PtNiF2 [R-3m, No. 166], neutral antisite platinum on the nickel sublattice, 36-atom cell, chemical potentials of the pure elements; DFT-r2SCAN; formation energy: 5.34 eV
CsNaHgTe2 [C2/m, No. 12], neutral missing mercury atom, 30-atom cell, chemical potentials of the pure elements; SevenNet-0 (machine-learned potential) (remark: doubtful: the cell, or its vacuum, may be too small for this result); formation energy: 1.75 eV
Hg7Se2Te5 [Cm, No. 8], neutral missing selenium atom (site 1 of 2), 42-atom cell, chemical potentials of the pure elements; rMS-RPBEl (remark: doubtful: it includes the strain energy of another functional's geometry); formation energy: 0.93 eV
PdNi7GeSi7 [Pm, No. 6], neutral missing silicon atom (site 3 of 7), 32-atom cell, chemical potentials of the pure elements; DFT-r2SCAN; formation energy: 1.72 eV
CaIn2Ga2 [I4/mmm, No. 139], neutral native calcium interstitial, 25-atom cell, chemical potentials of the pure elements; r2SCAN+D3(BJ)-ATM; formation energy: 1.60 eV
YRhAl5 [P4/mmm, No. 123], neutral missing aluminum atom (12-fold site), 56-atom cell, chemical potentials of the pure elements; r2SCAN+rVV10+SOC (remark: doubtful); formation energy: 2.27 eV
CaHfCu4Al2 [P-6m2], neutral Hf vacancy, 32-atom cell, from the pure elements; AM05 (remark: doubtful: it includes the strain energy of another functional's geometry); formation energy: 2.77 eV
CuGa2Te4 [P-42m, No. 111], neutral antisite gallium on the copper sublattice, 28-atom cell, chemical potentials of the pure elements; DFT-PBEsol; formation energy: -0.96 eV
La8Sn5P [I-4, No. 82], neutral native tin interstitial, 28-atom cell, chemical potentials of the pure elements; DFT-r2SCAN; formation energy: 1.05 eV
Nb2W2S3Se5 [Pm], neutral W vacancy (next to 2 S and 4 Se), 24-atom cell, from the pure elements; HSE06+D3(BJ) (remark: doubtful: it includes the strain energy of another functional's geometry); formation energy: 4.38 eV
Y3Sc4AlN8 [P2, No. 3], neutral missing scandium atom (site 1 of 4), 32-atom cell, chemical potentials of the pure elements; DFT-PBEsol; formation energy: 9.10 eV
ScGaAlN3 [Cmc21, No. 36], neutral antisite scandium on the aluminum sublattice, 24-atom cell, chemical potentials of the pure elements; DFT-r2SCAN; formation energy: -0.15 eV